Relaxed structures from a DFT study of interstitial H near the interface of amorphous HfO2 on monolayer MoS2

They can include metastable forms and reference structures, such as a clean host or a free molecule. Learned potentials proposed many of the starting structures, and made any amorphous part.

A periodic cell (H9Hf46Mo16O96S32, charge -1), relaxed in r2SCAN+rVV10:
199
Lattice="12.6898 0 0 0 10.9897 0 0 0 19.6023" pbc="T T T"
H 0.804 4.75 0.358
S 12.505 4.232 1.25
S 1.244 1.419 1.505
S 4.423 1.447 1.515
S 7.599 1.446 1.53
S 2.868 4.18 1.513
S 6.023 4.175 1.515
S 1.278 6.947 1.458
S 7.597 6.924 1.492
S 10.75 6.908 1.456
S 4.421 6.955 1.51
S 2.857 9.704 1.49
S 6.007 9.705 1.527
S 9.19 9.72 1.506
S 12.369 9.705 1.468
S 10.772 1.501 1.588
S 9.234 4.142 1.562
Mo 1.241 3.287 3.019
Mo 2.846 6.022 3.045
Mo 12.38 5.977 2.969
Mo 10.794 8.748 3.006
Mo 1.263 8.766 3.026
Mo 7.59 8.76 3.044
Mo 2.836 0.531 3.068
Mo 6.004 0.531 3.084
Mo 9.173 0.521 3.097
Mo 12.351 0.511 3.077
Mo 4.434 3.272 3.08
Mo 7.591 3.276 3.093
Mo 6.008 6.023 3.055
Mo 9.171 5.999 3.056
Mo 4.425 8.777 3.066
Mo 10.734 3.27 3.234
S 1.236 1.444 4.603
S 4.413 1.441 4.639
S 2.828 4.192 4.612
S 6.001 4.207 4.63
S 12.386 4.219 4.611
S 1.24 6.918 4.57
S 4.422 6.938 4.611
S 7.595 6.942 4.602
S 10.788 6.914 4.553
S 9.2 9.619 4.564
S 12.369 9.635 4.574
S 2.825 9.678 4.613
S 6.017 9.675 4.631
S 7.578 1.439 4.653
S 10.75 1.388 4.691
S 9.132 4.222 4.692
H 9.008 10.101 6.657
H 11.354 7.422 6.845
H 9.003 3.38 7.13
O 2.503 2.02 7.217
O 12.069 2.568 7.343
O 12.176 7.498 7.349
O 11.931 10.661 7.277
H 6.303 5.405 7.403
O 9.171 10.751 7.352
Hf 10.734 1.179 7.508
O 1.607 4.746 7.61
O 6.705 6.278 7.55
O 3.656 6.602 7.624
O 5.339 3.85 7.779
O 4.319 9.774 7.808
O 8.945 2.8 7.911
O 1.918 9.758 7.965
O 5.182 1.068 8.248
Hf 3.111 0.498 8.302
Hf 1.052 2.835 8.326
Hf 3.608 4.709 8.255
O 11.029 4.969 8.338
Hf 12.67 9.269 8.395
Hf 0.113 5.803 8.547
O 7.575 8.951 8.468
Hf 6.607 2.568 8.638
Hf 3.266 8.202 8.626
Hf 5.992 10.188 8.832
O 1.312 7.486 9.059
O 7.511 0.65 9.236
Hf 7.215 7.018 9.25
O 1.058 1.095 9.289
O 10.466 0.703 9.421
O 9.125 6.409 9.413
O 10.723 8.826 9.405
Hf 9.116 10.039 9.388
O 7.484 4.387 9.55
O 2.997 3.179 9.572
Hf 9.618 4.376 9.592
O 5.31 8.067 9.566
O 0.606 4.238 9.896
O 3.716 5.537 10.143
O 3.185 0.16 10.309
O 12.201 6.525 10.43
O 0.458 9.682 10.352
O 5.966 2.516 10.507
O 11.136 3.171 10.567
O 3.072 8.275 10.757
O 8.456 8.515 10.84
O 5.806 10.55 10.768
Hf 10.227 7.33 10.928
O 8.573 2.63 10.994
O 6.515 6.206 11.087
Hf 1.182 0.501 11.178
Hf 0.89 7.91 11.166
Hf 10.326 1.544 11.299
Hf 4.634 6.951 11.287
O 8.89 10.908 11.303
Hf 7.12 1.042 11.412
Hf 2.95 3.984 11.424
O 10.269 5.317 11.37
Hf 6.861 4.14 11.542
Hf 12.213 4.655 11.618
Hf 4.053 10.168 11.845
O 1.524 5.427 11.951
O 1.806 2.285 12.079
O 11.657 8.242 12.119
O 12.064 0.742 12.183
O 4.897 4.234 12.261
O 5.257 8.584 12.477
O 2.093 10.231 12.482
Hf 8.281 9.28 12.751
O 4.562 0.604 13.04
O 6.88 2.417 13.027
O 8.22 4.661 13.018
O 9.303 7.376 12.98
O 1.532 7.875 13.024
O 3.777 6.536 13.123
O 7.158 10.863 13.172
O 9.831 1.679 13.285
O 12.332 3.567 13.354
O 9.977 9.817 13.509
O 12.221 6.142 13.644
O 2.804 4.015 13.666
Hf 1.812 6.063 13.977
Hf 11.205 0.344 14.126
Hf 1.348 2.584 14.126
Hf 11.083 7.927 14.054
O 6.051 5.94 14.169
Hf 8.564 3.003 14.271
Hf 5.051 7.732 14.325
Hf 5.926 0.873 14.44
Hf 4.667 4.457 14.426
Hf 8.085 6.272 14.381
O 7.214 8.302 14.384
Hf 1.63 9.443 14.372
O 12.28 9.576 14.537
O 1.735 0.53 14.652
O 3.584 9.086 14.825
O 4.815 2.492 15.113
O 10.028 6.157 15.124
Hf 11.597 4.769 15.164
O 12.472 1.75 15.333
O 0.968 4.554 15.308
O 10.216 3.259 15.45
O 1.389 7.526 15.367
O 7.554 1.776 15.527
O 7.842 4.516 15.495
O 3.473 5.83 15.452
O 5.735 10.284 15.652
O 10.213 0.522 15.797
O 9.956 8.696 15.864
O 2.293 2.585 16.089
O 12.02 6.541 16.404
O 5.274 7.78 16.351
O 7.885 6.916 16.461
O 5.321 4.498 16.569
Hf 7.114 8.875 16.582
O 1.669 9.669 16.628
Hf 1.308 0.711 16.701
Hf 3.931 9.51 16.834
Hf 11.254 2.08 17.029
Hf 4.264 2.454 17.079
O 11.868 4.079 17.146
Hf 10.202 7.102 17.104
O 8.107 10.513 17.137
Hf 0.857 7.729 17.236
O 3.372 0.522 17.274
Hf 1.263 3.977 17.278
Hf 7.236 5.055 17.319
Hf 10.289 10.176 17.347
O 12.104 0.114 17.39
Hf 3.843 5.994 17.427
Hf 7.773 1.536 17.499
O 1.672 5.925 17.804
O 3.096 7.916 17.784
O 5.825 1.556 17.893
O 11.636 8.461 17.914
O 0.576 2.205 17.991
O 3.285 3.997 18.023
O 7.858 3.417 18.12
O 5.685 9.417 18.123
O 9.774 1.254 18.172
O 9.196 5.642 18.207
O 8.982 8.5 18.237
O 5.705 6.065 18.492
H 5.879 10.264 18.55
H 9.558 4.893 18.696
H 5.872 6.79 19.107
H 8.863 8.351 19.182

A periodic cell (H9Hf46Mo16O96S32, charge -1), relaxed in r2SCAN+rVV10:
199
Lattice="12.6898 0 0 0 10.9897 0 0 0 19.6023" pbc="T T T"
H 2.228 6.567 0.787
S 1.107 7.277 0.973
S 10.908 7.02 1.405
S 9.372 9.829 1.446
S 12.558 9.864 1.402
S 1.488 1.563 1.509
S 4.625 1.565 1.542
S 7.776 1.556 1.494
S 10.983 1.573 1.493
S 9.389 4.27 1.499
S 12.61 4.254 1.463
S 7.755 7.034 1.491
S 3.102 9.804 1.47
S 6.2 9.802 1.536
S 3.066 4.342 1.613
S 6.198 4.288 1.564
S 4.568 7.021 1.608
Mo 12.587 6.156 2.91
Mo 1.452 8.847 2.912
Mo 10.99 8.875 2.94
Mo 9.385 0.643 3.026
Mo 12.566 0.63 3.029
Mo 10.992 3.397 3.049
Mo 9.375 6.126 3.017
Mo 7.807 8.875 3.035
Mo 3.038 0.618 3.071
Mo 6.219 0.632 3.086
Mo 1.485 3.37 3.1
Mo 4.641 3.361 3.14
Mo 7.813 3.375 3.07
Mo 6.228 6.131 3.111
Mo 4.645 8.864 3.099
Mo 3.108 6.088 3.271
S 11.008 7.048 4.49
S 1.421 7.066 4.541
S 12.59 9.733 4.502
S 9.438 9.762 4.517
S 1.43 1.51 4.612
S 7.82 1.543 4.622
S 10.963 1.539 4.598
S 9.412 4.314 4.607
S 12.57 4.363 4.574
S 7.845 7.06 4.616
S 2.993 9.748 4.585
S 6.246 9.785 4.64
S 4.625 1.502 4.662
S 3.061 4.232 4.741
S 6.257 4.289 4.66
S 4.698 7.069 4.717
H 8.984 10.075 6.665
H 11.35 7.397 6.827
H 8.976 3.366 7.153
O 2.451 1.985 7.253
O 11.858 10.609 7.27
O 12.027 2.535 7.372
H 6.263 5.387 7.396
O 12.142 7.461 7.378
O 9.102 10.742 7.351
Hf 10.69 1.149 7.524
O 1.541 4.708 7.628
O 6.669 6.257 7.55
O 3.599 6.571 7.615
O 5.288 3.82 7.778
O 4.263 9.731 7.835
O 8.906 2.774 7.922
O 1.863 9.716 7.986
Hf 3.551 4.678 8.239
Hf 3.054 0.452 8.325
O 5.122 1.032 8.267
Hf 1.006 2.798 8.365
O 10.985 4.927 8.377
Hf 12.618 9.238 8.415
O 7.518 8.925 8.481
Hf 6.544 2.539 8.65
Hf 0.061 5.771 8.576
Hf 3.216 8.152 8.652
Hf 5.933 10.158 8.851
O 1.262 7.447 9.092
O 7.454 0.624 9.246
O 0.994 1.05 9.313
Hf 7.153 6.992 9.261
O 10.419 0.679 9.428
O 9.064 6.373 9.431
O 10.66 8.801 9.416
Hf 9.056 10.014 9.397
O 2.953 3.151 9.577
Hf 9.556 4.343 9.622
O 7.421 4.353 9.561
O 5.247 8.022 9.588
O 0.589 4.208 9.952
O 3.626 5.529 10.129
O 3.122 0.12 10.33
O 12.134 6.495 10.448
O 0.401 9.639 10.376
O 5.903 2.487 10.518
O 11.088 3.144 10.59
O 3.016 8.235 10.796
O 8.393 8.492 10.849
O 5.749 10.521 10.787
Hf 10.162 7.304 10.941
O 8.52 2.605 11.005
O 6.46 6.177 11.098
Hf 1.121 0.458 11.207
Hf 0.837 7.866 11.198
Hf 10.27 1.516 11.316
Hf 4.569 6.889 11.322
O 8.834 10.884 11.309
Hf 7.061 1.019 11.424
Hf 2.838 3.975 11.414
O 10.205 5.289 11.396
Hf 6.784 4.115 11.552
Hf 12.146 4.633 11.649
Hf 3.989 10.118 11.859
O 1.446 5.445 11.977
O 1.733 2.257 12.091
O 11.592 8.207 12.136
O 12 0.708 12.205
O 4.807 4.255 12.242
O 5.206 8.544 12.488
O 2.032 10.194 12.512
Hf 8.208 9.251 12.762
O 6.801 2.398 13.031
O 8.144 4.637 13.028
O 9.23 7.349 12.99
O 4.492 0.551 13.064
O 1.45 7.852 13.069
O 3.704 6.523 13.167
O 7.101 10.846 13.187
O 9.764 1.655 13.297
O 12.269 3.547 13.377
O 9.905 9.792 13.517
O 2.722 3.994 13.668
O 12.151 6.122 13.691
Hf 1.733 6.042 14.021
Hf 11.133 0.317 14.148
Hf 1.278 2.554 14.145
Hf 11.005 7.908 14.065
O 5.978 5.918 14.184
Hf 8.493 2.979 14.28
Hf 4.994 7.721 14.347
Hf 4.585 4.438 14.431
Hf 8.014 6.244 14.395
O 7.151 8.276 14.4
Hf 1.555 9.407 14.414
Hf 5.852 0.838 14.456
O 12.202 9.549 14.562
O 1.663 0.492 14.678
O 3.507 9.044 14.861
O 4.74 2.467 15.113
O 9.963 6.143 15.143
Hf 11.524 4.745 15.205
O 12.399 1.72 15.345
O 0.894 4.519 15.34
O 1.3 7.49 15.427
O 7.482 1.752 15.532
O 10.144 3.235 15.463
O 7.775 4.489 15.506
O 3.385 5.776 15.482
O 5.665 10.243 15.663
O 10.132 0.5 15.814
O 9.863 8.677 15.876
O 2.221 2.55 16.105
O 5.208 7.747 16.376
O 11.942 6.482 16.493
O 7.806 6.881 16.47
O 5.25 4.467 16.576
Hf 7.047 8.845 16.611
Hf 1.24 0.673 16.725
O 1.596 9.629 16.678
Hf 3.858 9.463 16.87
Hf 11.184 2.041 17.045
Hf 4.195 2.418 17.084
Hf 10.115 7.084 17.118
O 11.796 4.027 17.175
O 8.032 10.495 17.152
O 3.307 0.487 17.289
Hf 1.19 3.933 17.306
Hf 7.159 5.027 17.33
Hf 0.77 7.689 17.31
O 12.026 0.083 17.399
Hf 3.771 5.942 17.448
Hf 10.207 10.148 17.369
Hf 7.71 1.515 17.504
O 3.032 7.864 17.819
O 5.764 1.531 17.896
O 1.608 5.868 17.852
O 11.526 8.46 17.922
O 0.511 2.158 18.016
O 3.218 3.943 18.046
O 7.802 3.397 18.132
O 5.613 9.39 18.148
O 9.706 1.226 18.197
O 9.117 5.627 18.224
O 8.862 8.471 18.246
O 5.626 6.009 18.518
H 5.808 10.238 18.575
H 9.491 4.866 18.683
H 5.751 6.686 19.197
H 8.699 8.265 19.174

A periodic cell (H9Hf46Mo16O96S32, net moment 1 μB), relaxed in r2SCAN+rVV10:
199
Lattice="12.6898 0 0 0 10.9897 0 0 0 19.6023" pbc="T T T"
H 0.45 7.414 0.41
S 1.346 6.916 1.367
S 1.431 1.38 1.542
S 7.736 1.375 1.514
S 10.941 1.383 1.53
S 9.349 4.103 1.516
S 12.545 4.093 1.514
S 7.732 6.864 1.514
S 10.916 6.853 1.475
S 3.035 9.636 1.528
S 9.346 9.642 1.51
S 12.535 9.648 1.482
S 4.577 1.383 1.561
S 3.014 4.131 1.605
S 6.152 4.119 1.554
S 4.556 6.868 1.602
S 6.161 9.623 1.56
Mo 9.339 5.951 3.048
Mo 12.521 5.954 3.029
Mo 1.418 8.7 3.032
Mo 10.953 8.695 3.024
Mo 2.997 0.456 3.113
Mo 6.171 0.46 3.107
Mo 9.337 0.468 3.067
Mo 12.523 0.451 3.079
Mo 1.418 3.2 3.119
Mo 4.595 3.194 3.14
Mo 7.761 3.205 3.076
Mo 10.942 3.215 3.082
Mo 6.183 5.956 3.11
Mo 4.588 8.704 3.119
Mo 7.76 8.695 3.072
Mo 3.048 5.925 3.204
S 7.763 1.382 4.643
S 10.912 1.371 4.631
S 9.35 4.136 4.628
S 12.514 4.152 4.633
S 1.399 6.876 4.614
S 7.788 6.875 4.635
S 10.932 6.864 4.574
S 2.978 9.598 4.648
S 9.373 9.592 4.576
S 12.534 9.583 4.591
S 1.386 1.35 4.654
S 4.588 1.354 4.685
S 3.015 4.09 4.728
S 6.204 4.122 4.664
S 4.632 6.879 4.709
S 6.195 9.613 4.666
H 9.011 10.102 6.679
H 11.212 7.439 6.984
H 8.992 3.403 7.148
O 2.461 2.042 7.22
O 12.029 2.575 7.326
O 11.859 10.658 7.251
O 9.111 10.79 7.347
H 6.26 5.426 7.415
O 12.095 7.516 7.367
Hf 10.69 1.193 7.542
O 6.673 6.299 7.537
O 1.552 4.764 7.598
O 3.602 6.62 7.614
O 5.291 3.873 7.775
O 4.272 9.794 7.808
O 8.915 2.807 7.914
O 1.868 9.78 7.954
Hf 3.064 0.517 8.31
O 5.135 1.087 8.251
Hf 1.003 2.854 8.333
Hf 3.557 4.725 8.253
O 10.977 4.985 8.334
Hf 12.622 9.291 8.397
O 7.531 8.97 8.471
Hf 6.555 2.587 8.647
Hf 0.062 5.82 8.556
Hf 3.217 8.22 8.624
Hf 5.944 10.206 8.836
O 1.259 7.511 9.048
O 7.465 0.671 9.241
O 0.999 1.108 9.285
Hf 7.165 7.036 9.251
O 10.438 0.711 9.438
O 9.077 6.429 9.416
O 10.669 8.845 9.404
Hf 9.064 10.056 9.401
O 7.437 4.402 9.548
O 2.941 3.196 9.568
Hf 9.571 4.397 9.602
O 5.26 8.082 9.563
O 0.549 4.256 9.891
O 3.668 5.551 10.14
O 3.129 0.18 10.312
O 12.155 6.544 10.436
O 0.404 9.704 10.35
O 5.911 2.536 10.512
O 11.086 3.188 10.572
O 3.021 8.29 10.754
O 8.406 8.537 10.845
O 5.753 10.57 10.77
Hf 10.178 7.35 10.935
O 8.521 2.649 11.004
O 6.464 6.223 11.087
Hf 1.127 0.521 11.18
Hf 0.839 7.934 11.165
Hf 10.275 1.566 11.317
Hf 4.581 6.966 11.291
O 8.842 10.929 11.31
Hf 7.068 1.061 11.419
Hf 2.905 3.994 11.428
O 10.22 5.336 11.373
Hf 6.81 4.16 11.545
Hf 12.165 4.673 11.626
Hf 4.001 10.186 11.847
O 1.48 5.432 11.949
O 1.753 2.302 12.08
O 11.607 8.263 12.124
O 12.013 0.757 12.197
O 4.847 4.258 12.268
O 5.203 8.601 12.477
O 2.037 10.246 12.479
Hf 8.231 9.298 12.758
O 4.506 0.621 13.044
O 6.824 2.434 13.033
O 8.163 4.68 13.024
O 9.25 7.394 12.985
O 1.479 7.887 13.021
O 3.727 6.554 13.136
O 7.103 10.88 13.177
O 9.778 1.692 13.298
O 12.277 3.576 13.358
O 9.928 9.831 13.52
O 12.165 6.148 13.625
O 2.754 4.025 13.67
Hf 1.764 6.073 13.974
Hf 11.153 0.355 14.136
Hf 1.296 2.597 14.13
Hf 11.036 7.937 14.058
O 5.993 5.96 14.187
Hf 8.506 3.019 14.276
Hf 5.003 7.757 14.328
Hf 5.869 0.89 14.444
Hf 4.613 4.471 14.435
Hf 8.027 6.289 14.383
O 7.161 8.322 14.39
Hf 1.581 9.458 14.368
O 12.231 9.584 14.554
O 1.68 0.546 14.657
O 3.535 9.112 14.829
O 4.76 2.508 15.127
O 9.965 6.165 15.123
Hf 11.541 4.782 15.15
O 12.418 1.764 15.343
O 0.91 4.57 15.311
O 1.363 7.538 15.358
O 7.498 1.792 15.534
O 10.16 3.274 15.454
O 7.781 4.53 15.503
O 3.409 5.824 15.47
O 5.686 10.306 15.666
O 10.156 0.539 15.81
O 9.89 8.719 15.876
O 2.235 2.601 16.101
O 11.96 6.591 16.349
O 5.219 7.805 16.359
O 7.827 6.932 16.466
O 5.262 4.508 16.596
Hf 7.061 8.898 16.588
O 1.616 9.683 16.631
Hf 1.25 0.727 16.706
Hf 3.873 9.523 16.841
Hf 11.195 2.102 17.03
Hf 4.204 2.473 17.09
O 11.801 4.112 17.147
Hf 10.141 7.114 17.093
Hf 0.795 7.747 17.212
O 8.051 10.536 17.168
O 3.314 0.538 17.288
Hf 1.195 3.997 17.28
Hf 7.175 5.074 17.322
O 12.047 0.127 17.405
Hf 3.779 6 17.439
Hf 10.23 10.193 17.354
Hf 7.718 1.561 17.503
O 1.579 5.943 17.84
O 3.037 7.924 17.796
O 5.771 1.584 17.913
O 11.58 8.46 17.931
O 0.509 2.228 18
O 3.214 4.016 18.042
O 7.808 3.444 18.139
O 5.626 9.439 18.141
O 9.723 1.284 18.19
O 9.148 5.665 18.221
O 8.917 8.507 18.241
O 5.646 6.097 18.506
H 5.821 10.302 18.536
H 9.522 4.874 18.627
H 5.803 6.887 19.037
H 8.786 8.325 19.178

A periodic cell (H9Hf46Mo16O96S32, net moment 1 μB), relaxed in r2SCAN+rVV10:
199
Lattice="12.6898 0 0 0 10.9897 0 0 0 19.6023" pbc="T T T"
S 1.493 1.359 1.548
S 7.795 1.359 1.505
S 11.011 1.361 1.532
S 6.216 4.104 1.538
S 9.425 4.087 1.512
S 12.612 4.088 1.532
S 11.018 6.83 1.485
S 7.808 6.852 1.51
S 3.087 9.617 1.544
S 9.425 9.616 1.507
S 12.622 9.603 1.492
S 4.634 1.367 1.562
S 3.071 4.098 1.585
S 1.516 6.841 1.564
S 4.63 6.869 1.577
S 6.225 9.619 1.563
Mo 9.412 5.932 3.041
Mo 11.03 8.671 3.026
Mo 3.06 0.444 3.117
Mo 12.588 0.422 3.077
Mo 6.231 0.453 3.103
Mo 9.393 0.451 3.055
Mo 1.482 3.18 3.123
Mo 4.656 3.189 3.125
Mo 7.823 3.193 3.06
Mo 11.004 3.196 3.083
Mo 3.08 5.93 3.132
Mo 6.238 5.94 3.088
Mo 12.59 5.924 3.074
Mo 1.495 8.689 3.079
Mo 4.655 8.693 3.118
Mo 7.823 8.683 3.062
S 1.447 1.332 4.648
S 10.966 1.349 4.625
S 7.827 1.375 4.628
S 6.267 4.113 4.644
S 9.408 4.118 4.617
S 12.576 4.116 4.647
S 10.983 6.85 4.582
S 7.846 6.857 4.613
S 9.437 9.576 4.564
S 12.59 9.573 4.604
S 4.652 1.356 4.677
S 3.077 4.102 4.694
S 1.474 6.856 4.651
S 4.678 6.856 4.668
S 3.059 9.594 4.664
S 6.264 9.603 4.658
H 8.989 10.099 6.669
H 11.293 7.448 6.881
H 8.96 3.401 7.142
O 2.45 2.06 7.242
O 11.854 10.669 7.277
O 12.005 2.583 7.363
H 6.26 5.428 7.393
O 12.117 7.524 7.379
O 9.1 10.771 7.353
Hf 10.669 1.195 7.514
O 6.662 6.301 7.546
O 1.537 4.77 7.615
O 3.592 6.628 7.61
O 5.289 3.876 7.782
O 4.259 9.807 7.823
O 8.892 2.817 7.918
O 1.857 9.793 7.977
Hf 3.549 4.732 8.23
Hf 3.056 0.531 8.32
O 5.126 1.093 8.265
Hf 0.988 2.862 8.342
O 10.987 4.985 8.363
Hf 12.611 9.3 8.412
O 7.52 8.971 8.485
Hf 6.551 2.588 8.639
Hf 0.062 5.835 8.564
Hf 3.202 8.229 8.618
Hf 5.935 10.21 8.843
O 1.254 7.517 9.074
Hf 7.161 7.038 9.247
O 7.454 0.668 9.254
O 0.989 1.122 9.304
O 10.405 0.731 9.429
O 9.072 6.435 9.427
O 10.663 8.857 9.429
Hf 9.051 10.065 9.403
O 2.946 3.204 9.569
O 7.435 4.402 9.556
Hf 9.567 4.404 9.611
O 5.25 8.093 9.559
O 0.581 4.267 9.936
O 3.636 5.574 10.124
O 3.118 0.203 10.328
O 12.138 6.555 10.442
O 0.4 9.709 10.375
O 5.911 2.533 10.51
O 11.083 3.201 10.599
O 3.01 8.323 10.756
O 5.743 10.569 10.786
Hf 10.168 7.367 10.946
O 8.393 8.545 10.864
O 8.508 2.648 11.026
O 6.443 6.219 11.08
Hf 1.118 0.53 11.191
Hf 0.831 7.932 11.181
Hf 10.263 1.568 11.31
Hf 4.569 6.984 11.26
O 8.823 10.932 11.326
Hf 7.051 1.063 11.433
Hf 2.842 4.027 11.394
O 10.208 5.35 11.386
Hf 6.791 4.16 11.532
Hf 12.151 4.701 11.639
Hf 3.985 10.19 11.847
O 1.453 5.494 11.959
O 1.739 2.318 12.105
O 11.604 8.264 12.15
O 12.004 0.769 12.209
O 4.801 4.232 12.244
O 5.165 8.597 12.499
O 2.031 10.274 12.512
Hf 8.224 9.31 12.775
O 6.777 2.439 13.049
O 8.153 4.666 13.004
O 9.235 7.407 12.997
O 1.473 7.923 13.047
O 4.484 0.602 13.08
O 3.696 6.549 13.075
O 7.089 10.889 13.215
O 9.765 1.682 13.296
O 12.293 3.609 13.393
O 9.936 9.834 13.52
O 12.149 6.154 13.601
O 2.707 4.069 13.694
Hf 1.756 6.109 13.985
Hf 11.146 0.358 14.135
Hf 1.286 2.613 14.147
O 5.982 5.944 14.128
Hf 11.028 7.934 14.085
Hf 8.477 2.999 14.26
Hf 4.942 7.712 14.319
Hf 4.606 4.455 14.354
Hf 8.005 6.284 14.352
O 7.117 8.317 14.398
Hf 1.577 9.484 14.389
Hf 5.834 0.878 14.479
O 12.222 9.582 14.615
O 1.667 0.572 14.69
O 3.522 9.114 14.885
O 4.697 2.518 15.13
Hf 11.515 4.804 15.122
O 9.93 6.152 15.108
O 12.404 1.799 15.356
O 10.147 3.28 15.412
O 0.898 4.683 15.391
O 3.512 5.923 15.396
O 1.378 7.555 15.397
O 7.781 4.521 15.469
O 7.457 1.799 15.558
O 5.637 10.31 15.737
O 10.13 0.564 15.794
O 9.74 8.75 15.87
O 2.184 2.659 16.159
O 11.888 6.769 16.211
O 7.829 6.9 16.447
O 5.221 7.755 16.368
O 5.316 4.5 16.58
Hf 7.08 8.877 16.584
Hf 1.219 0.779 16.731
O 1.6 9.725 16.684
Hf 3.853 9.558 16.875
Hf 11.125 2.137 17.01
Hf 4.156 2.614 17.079
O 11.715 4.18 17.119
Hf 10.066 7.154 17.066
Hf 0.661 7.875 17.192
O 8.002 10.548 17.163
O 3.31 0.577 17.267
Hf 1.092 4.062 17.334
Hf 7.278 5.021 17.316
Hf 4.064 6.14 17.333
O 12.017 0.177 17.395
Hf 10.174 10.242 17.362
Hf 7.644 1.543 17.534
O 2.943 7.802 17.739
O 5.701 1.748 17.917
O 3.112 4.348 17.93
O 11.477 8.548 17.89
O 0.447 2.304 18.001
O 7.951 3.406 18.108
O 9.689 1.251 18.173
O 9.165 5.685 18.23
O 0.913 6.039 18.215
O 8.816 8.512 18.227
O 5.595 9.311 18.157
O 5.818 6.078 18.497
H 9.579 4.952 18.703
H 5.811 10.001 18.799
H 1.372 6.166 19.066
H 6.018 6.78 19.13
H 8.678 8.331 19.165
